DFT results

compound	symmetry	case	measured	method	remark	result
tetragonal LaPtIn$_3$	I4mm	(001) in-plane biaxial strain of -2%	-	r2SCAN+D3(BJ)-ATM+SOC	-	density of states N(E) averaged over approximately E$_F$ ± 0.2 eV 0.423 states/eV per atom; energy relative to the unstrained structure 1.456 meV atom⁻¹; half-trace of the in-plane stress tensor (compression negative) -0.921 GPa
orthorhombic CuSiSO$_2$	Pmc2$_1$	at a pressure of 4 GPa	-	rVV10	-	density of states N(E) averaged over approximately E$_F$ ± 0.2 eV 0.344 states/eV per atom; spin polarization around the Fermi energy -50.08 %
tetragonal LaZr$_2$Zn	P4/mmm	-	-	r2SCAN	-	density of states N(E) averaged over approximately E$_F$ ± 0.2 eV 0.658 states/eV per atom; average Fermi velocity 3.492 10⁵ m/s; polarization-averaged intraband plasma energy 3.458 eV; Drude plasma frequency for light polarized in the basal plane 3.729 eV; intraband plasma energy for polarisation parallel to the c axis 2.840 eV; mean ρ$_0$ × λ over crystal directions 18.12 10⁻¹⁶ Ω m²
rhombohedral In$_3$B$_2$AsSb$_4$	R3m	-	-	optB88-vdW	-	density of states N(E) averaged over approximately E$_F$ ± 0.2 eV 0.146 states/eV per atom
cubic V$_7$Ge	Pm$\bar{3}$	-	-	r2SCAN	-	density of states N(E) averaged over approximately E$_F$ ± 0.2 eV 0.873 states/eV per atom
tetragonal MoIr$_2$Ga	P4/mmm	-	-	PBEsol	-	density of states N(E) averaged over approximately E$_F$ ± 0.2 eV 0.414 states/eV per atom; average Fermi velocity 5.976 10⁵ m/s; VRH shear modulus G 133.7 GPa; Hill-averaged Young's modulus 346.9 GPa; C11 544.3 GPa; C12 124.5 GPa
tetragonal CrAg$_8$	I4/mmm	-	-	LDA	-	density of states N(E) averaged over approximately E$_F$ ± 0.2 eV 0.325 states/eV per atom; spin polarization around the Fermi energy -11.10 %; maximum local spin moment 3.767 μ_B
tetragonal HfNi$_6$Al	P4/mmm	with the lattice vectors of HfNi$_6$Sn	-	r2SCAN+SOC	-	density of states N(E) averaged over approximately E$_F$ ± 0.2 eV 0.791 states/eV per atom
orthorhombic ZrTaAl	Imma	-	-	PBEsol	-	density of states N(E) averaged over approximately E$_F$ ± 0.2 eV 0.873 states/eV per atom; VRH shear modulus G 77.48 GPa; Hill-averaged Young's modulus 196.3 GPa; polarization-averaged intraband plasma energy 3.683 eV; mean ρ$_0$ × λ over crystal directions 12.57 10⁻¹⁶ Ω m²; Poisson's ratio from the Hill-averaged bulk and shear moduli 0.267
monoclinic BiIn$_2$SbTe$_6$	Cm	shear strain of +6.75% between the [100] and [010] directions	-	r2SCAN+D3(BJ)+SOC	doubtful: the k-mesh, or the interpolation on it, may be too coarse	density of states N(E) averaged over approximately E$_F$ ± 0.2 eV 0.084 states/eV per atom
hexagonal BaSrCu$_4$	P6/mmm	-	-	HSE06	-	density of states N(E) averaged over approximately E$_F$ ± 0.2 eV 0.320 states/eV per atom
Ti3Ga	P63/mmc	on the lattice of Ti3Sn	-	PBEsol	-	density of states N(E) averaged over approximately E$_F$ ± 0.2 eV 1.013 states/eV per atom
tetragonal Al$_2$LaInSi	I4mm	-	-	SCAN	-	density of states N(E) averaged over approximately E$_F$ ± 0.2 eV 0.391 states/eV per atom
hexagonal TaNi$_2$	P6/mmm	-	-	r2SCAN	-	density of states N(E) averaged over approximately E$_F$ ± 0.2 eV 1.202 states/eV per atom; average Fermi velocity 3.635 10⁵ m/s
tetragonal ZrZn$_5$Ga	P4/mmm	-	-	PBEsol	-	density of states N(E) averaged over approximately E$_F$ ± 0.2 eV 0.536 states/eV per atom
C38-type MnAlGe	-	-	ordered moment = 1.7 μB (Cu2Sb type, for Mn, M(I) site)	r2SCAN+rVV10	-	density of states N(E) averaged over approximately E$_F$ ± 0.2 eV 0.319 states/eV per atom; spin polarization around the Fermi energy 46.73 %; maximum local spin moment 2.576 μ_B